transition-state theory on rev-vdW-DF2//r2SCAN+rVV10 gives MoO2Cl2 adsorbed on a full inhibitor layer of trimethoxy(propyl)silane (bound by Si(nPr)(OMe)3 → SiC6H15O3* + ½ H2; 1.9 per nm²) on clean Ru(0001) (surface cell area 1.57 nm²) (remark: not checked against measurements; it binds more strongly between the inhibitors; the adsorbed precursor is ionized, so this holds only at about one per cell; with estimated vibrations) an E_a(molecular desorption, 400 °C) in the Arrhenius rate law of 0.66 eV, a base-10 logarithm of the rate constant for desorption of the intact molecule in s⁻¹ at 250 °C of 10.0, a base-10 logarithm of the rate constant for desorption of the intact molecule in s⁻¹ at 400 °C of 11.5 and a base-10 logarithm of the rate constant for desorption of the intact molecule in s⁻¹ at 550 °C of 12.4.

transition-state theory on r2SCAN+rVV10 predicts that tetrakis(dimethylamido)hafnium adsorbed on a full inhibitor layer of diethyl sulfide (bound by Et2S → C2H5S* + C2H5*; 2.7 per nm²) on clean W(110) (surface cell area 1.48 nm²) (remark: not checked against measurements; with estimated vibrations) has an E_a(molecular desorption, 250 °C) in the Arrhenius rate law of 0.65 eV, a log10 A (s⁻¹), molecular desorption, 250 °C of 19.1, a base-10 logarithm of the rate constant for desorption of the intact molecule in s⁻¹ at 150 °C of 11.3 and a base-10 logarithm of the rate constant for desorption of the intact molecule in s⁻¹ at 250 °C of 12.8.

transition-state theory on HSE06-D3(BJ)//r2SCAN+rVV10 predicts that tricarbonyl(trimethylenemethane)ruthenium adsorbed on a full inhibitor layer of CF3COOH (bound by CF3COOH + NH2* → C2O2F3* + NH3; 3.4 per nm²), less one molecule per cell, on NH2/NH-terminated amorphous Si3N4 (4.3 NH2/nm², 4.3 NH/nm²) (surface cell area 1.16 nm²) (remark: not checked against measurements; one patch of a glass that a learned potential made; the slab has a lower form; with estimated vibrations) has an E_a(molecular desorption, 250 °C) in the Arrhenius rate law of 0.55 eV, a base-10 logarithm of the rate constant for desorption of the intact molecule in s⁻¹ at 150 °C of 11.0, a base-10 logarithm of the rate constant for desorption of the intact molecule in s⁻¹ at 250 °C of 12.2 and a base-10 logarithm of the rate constant for desorption of the intact molecule in s⁻¹ at 350 °C of 13.1.

transition-state theory on optB88-vdW//r2SCAN+rVV10 gives H2O adsorbed on a full inhibitor layer of aniline (bound by aniline + OH* → C6H6N* + H2O; 4.5 per nm²) on amorphous Al2O3 with 7.2 OH per nm² (1.11 nm² cell) (remark: r2SCAN+rVV10 missed its lab check on layers' densities and losses; one patch of a glass that a learned potential made; the slab has a lower form) an E_a(molecular desorption, 250 °C) in the Arrhenius rate law of 0.81 eV, a base-10 logarithm of the rate constant for desorption of the intact molecule in s⁻¹ at 150 °C of 7.3, a base-10 logarithm of the rate constant for desorption of the intact molecule in s⁻¹ at 250 °C of 9.1, a base-10 logarithm of the rate constant for desorption of the intact molecule in s⁻¹ at 350 °C of 10.4 and a base-10 logarithm of the rate constant for desorption of the intact molecule in s⁻¹ at 450 °C of 11.2.

transition-state theory on HSE06-D3(BJ)//r2SCAN+rVV10 predicts that tetrakis(dimethylamido)hafnium adsorbed on a full inhibitor layer of trichloro(propyl)silane (bound by Si(nPr)Cl3 + H* → SiC3H7Cl2* + HCl; 2.5 per nm²) on amorphous HfO2 with 6.7 OH/nm² (surface cell area 1.19 nm²) (remark: not checked against measurements; one patch of a glass that a learned potential made; with estimated vibrations) has an E_a(molecular desorption, 250 °C) in the Arrhenius rate law of 0.82 eV, a base-10 logarithm of the rate constant for desorption of the intact molecule in s⁻¹ at 150 °C of 9.3, a base-10 logarithm of the rate constant for desorption of the intact molecule in s⁻¹ at 250 °C of 11.2 and a base-10 logarithm of the rate constant for desorption of the intact molecule in s⁻¹ at 350 °C of 12.4.

transition-state theory on r2SCAN+rVV10 predicts that trichloro(cyclopentadienyl)hafnium adsorbed on a full inhibitor layer of (dimethylamino)trimethylsilane (bound by SiMe3(NMe2) + H* → SiC3H9* + C2H7N; 2.8 per nm²), less one molecule per cell, on amorphous SiO2 with 4.1 OH/nm² (surface cell area 1.45 nm²) (remark: not checked against measurements; one patch of a glass that a learned potential made; the slab has a lower form; with estimated vibrations) has an E_a(molecular desorption, 250 °C) in the Arrhenius rate law of 0.63 eV, a log10 A (s⁻¹), molecular desorption, 250 °C of 17.8, a base-10 logarithm of the rate constant for desorption of the intact molecule in s⁻¹ at 150 °C of 10.2, a base-10 logarithm of the rate constant for desorption of the intact molecule in s⁻¹ at 250 °C of 11.7 and a base-10 logarithm of the rate constant for desorption of the intact molecule in s⁻¹ at 350 °C of 12.6.

transition-state theory on optB88-vdW//r2SCAN+rVV10 gives (dimethylamino)trimethylsilane adsorbed on bare Cu(111) (0.88 nm² cell) (remark: not checked against measurements) an E_a(molecular desorption, 250 °C) in the Arrhenius rate law of 0.73 eV, a base-10 logarithm of the rate constant for desorption of the intact molecule in s⁻¹ at 150 °C of 9.2, a base-10 logarithm of the rate constant for desorption of the intact molecule in s⁻¹ at 250 °C of 10.9, a base-10 logarithm of the rate constant for desorption of the intact molecule in s⁻¹ at 350 °C of 12.0 and a base-10 logarithm of the rate constant for desorption of the intact molecule in s⁻¹ at 450 °C of 12.8.

transition-state theory on optB88-vdW//r2SCAN+rVV10 gives Mo(C6H6)2 adsorbed on a full inhibitor layer of acetic acid (bound by AcOH → C2H3O2* + ½ H2; 5.6 per nm²), less one molecule per cell, on bare TiN(100) (1.78 nm² cell) (remark: not checked against measurements; a structure isn't fully relaxed; with estimated vibrations) an E_a(molecular desorption, 250 °C) in the Arrhenius rate law of 1.09 eV, a base-10 logarithm of the rate constant for desorption of the intact molecule in s⁻¹ at 150 °C of 3.4, a base-10 logarithm of the rate constant for desorption of the intact molecule in s⁻¹ at 250 °C of 6.0 and a base-10 logarithm of the rate constant for desorption of the intact molecule in s⁻¹ at 350 °C of 7.6.

transition-state theory on rev-vdW-DF2//r2SCAN+rVV10 predicts that MoOCl4 adsorbed on amorphous MoO3 with 4.1 OH/nm² (model of the native oxide on Mo) (surface cell area 1.46 nm²) (remark: not checked against measurements; one patch of a glass that a learned potential made) has an E_a(molecular desorption, 250 °C) in the Arrhenius rate law of 0.67 eV, a base-10 logarithm of the rate constant for desorption of the intact molecule in s⁻¹ at 150 °C of 9.1, a base-10 logarithm of the rate constant for desorption of the intact molecule in s⁻¹ at 250 °C of 10.6, a base-10 logarithm of the rate constant for desorption of the intact molecule in s⁻¹ at 350 °C of 11.6 and a base-10 logarithm of the rate constant for desorption of the intact molecule in s⁻¹ at 450 °C of 12.4.

transition-state theory on HSE06-D3(BJ)//r2SCAN+rVV10 gives bis(ethylcyclopentadienyl)ruthenium adsorbed on a full inhibitor layer of 3-hexyne (bound by hexyne + H* → C6H11*; 3.0 per nm²) on hydroxylated monoclinic ZrO2(-111), with 4.5 bridging OH per nm² (1.33 nm² cell) (remark: not checked against measurements; with estimated vibrations) an E_a(molecular desorption, 250 °C) in the Arrhenius rate law of 0.58 eV, a base-10 logarithm of the rate constant for desorption of the intact molecule in s⁻¹ at 150 °C of 11.3 and a base-10 logarithm of the rate constant for desorption of the intact molecule in s⁻¹ at 250 °C of 12.7.

transition-state theory on rev-vdW-DF2//r2SCAN+rVV10 gives dicarbonyl(cyclopentadienyl)(ethyl)ruthenium adsorbed on Cu2O(100) slab with 5.6 bridge-bonded OH per nm² (native Cu oxide model) (surface cell area 1.43 nm²) (remark: not checked against measurements) an E_a(molecular desorption, 250 °C) in the Arrhenius rate law of 0.54 eV, a base-10 logarithm of the rate constant for desorption of the intact molecule in s⁻¹ at 150 °C of 11.2 and a base-10 logarithm of the rate constant for desorption of the intact molecule in s⁻¹ at 250 °C of 12.5.

transition-state theory on optB88-vdW//r2SCAN+rVV10 gives tricarbonyl(trimethylenemethane)ruthenium adsorbed on amorphous InGaZnO4 with 6.9 OH/nm² (surface cell area 1.16 nm²) (remark: not checked against measurements; one patch of a glass that a learned potential made; the slab has a lower form) an E_a(molecular desorption, 250 °C) in the Arrhenius rate law of 0.84 eV, a base-10 logarithm of the rate constant for desorption of the intact molecule in s⁻¹ at 150 °C of 7.1, a base-10 logarithm of the rate constant for desorption of the intact molecule in s⁻¹ at 250 °C of 9.0, a base-10 logarithm of the rate constant for desorption of the intact molecule in s⁻¹ at 350 °C of 10.3 and a base-10 logarithm of the rate constant for desorption of the intact molecule in s⁻¹ at 450 °C of 11.2.